Calculated properties

[LAK on r2SCAN geometries] InGaZnO4 (amorphous, quench rate = 3 K/ps), O atom (neighbours Ga at 1.79 Å (which has 3 O), Ga at 1.88 Å (5 O), In at 2.26 Å (6 O); 3.21 Å from the defect) at an O vacancy (charge +1; the missing O was bonded to 2 Ga and 2 Zn; nearest metals Ga at 1.8 Å, Zn at 2.0 Å, Zn at 2.3 Å, Ga at 2.4 Å and Ga at 3.6 Å) (remark: a learned potential made the glass; this form is never the stable one in HSE06): s contribution to the local spin moment in the PAW sphere = 0.006 electrons, np↑ − np↓ within the atomic PAW sphere = 0.052 electrons